First-principles data

Compound, Functional, new V–H bond length in the first product [Å], V–H Mayer bond order in the first product (new bond), Partial atomic charge (Hirshfeld) on V in product 1 [e]
the gas-phase ligand exchange VOCl3 + BH3 → VH(O)Cl2 + BH2Cl, ωB97X-D3(BJ), 1.59, 0.93, 0.46